Calculated properties

PBEsol gives Fe3In2B2 in Cmmm (spins ferromagnetic) a lattice constant a of 2.920 Å, a lattice constant b of 19.68 Å, a lattice constant c of 2.855 Å, a density of 8.479 g/cm³ and a mean distance to the nearest neighbour of 2.231 Å.

rVV10 predicts that FeNb2S6 in Cm (+1.6% uniaxial strain along [010], other dimensions held) (remark: doubtful) has a mean electron mass of 0.55 m_e.